Calculated properties

r2SCAN predicts that CsNa2As (R-3m) has an E_form of -0.49 eV/atom.